{"formula": "MgLa2GeO6", "sg": "#148", "case": "Cu replacing Ge, 1 out of 4", "xc": "PBEsol+SOC", "net spin moment of the cell [μB]": 0.992, "largest spin moment on one atom [μB]": 0.434, "largest orbital moment on one atom, in size [μB]": 0.032}